1. La3FeGe (P4mm), on the lattice of La3FeSn: r2SCAN avg. NN distance at the Ge site (12 neighbors) 3.713 Å